Within r2SCAN, a (1 0 0)-oriented surface of InOs4Sc5 (space group P4/m, #83) is found to have an E_vac − EF of 3.71 eV.

Pd8BrF15 (space group R3, #146) was studied in r2SCAN0, where its cell volume per atom equals 13.1 A^3/atom.

Within r2SCAN, a (0 1 0)-oriented surface of Ta3O7Br (space group Cmcm, #63) is found to have an ionization potential (IP) of 7.54 eV.

Within r2SCAN, NaW3C2N2 (space group P63/mmc) is found to have a cell volume per atom of 10.7 A^3/atom.

AlFe3Zr2 (space group P63/mmc, #194) was studied in r2SCAN, where its maximum on-site magnetic moment equals 2.33 μB, its magnetisation μ0M equals 0.00 T, its spin polarization ratio at the Fermi energy (absolute value) equals 0.00 % and its E(lowest non-FM order) − E(FM) equals -15 meV per magnetic atom.

SnAgBaLiS4 (space group I-4, #82) was studied in r2SCAN+rVV10, where its cell volume per atom equals 24.0 A^3/atom.

A (1 -1 2)-oriented surface of Hf6Lu8O23 (space group P1, #1) was studied in r2SCAN (remark: may be polar), where its surface formation energy equals 1.18 J m-2.

Within HSE06, as a correction to r2SCAN+rVV10, the (102) surface of RbCuZnTe2 (space group I-4m2) (remark: about 2.6 eV less on a face of like energy; the crystal distorts in a learned potential) is found to have an ionisation energy calculated with HSE06 of 4.69 eV and a HSE06 electron affinity of the most stable surface of 2.76 eV.

Within r2SCAN, MoCu3AsSe3 (space group R3m, #160) is found to have a ΔEf of -0.33 eV atom⁻¹.

V_Pt⁰ in Be2Pt3Nd (space group Cmmm, #65) was studied in r2SCAN with the RPA's correction, where its RPA-corrected E_f(V_Pt) equals 1.99 eV.

Within r2SCAN, Nb18N19 (space group P-4m2, #115) is found to have a net spin moment of 0.00 μB per atom.

Within r2SCAN, CaFe4Pt2 (space group P42/mnm) is found to have a net spin moment of 1.79 μB per atom.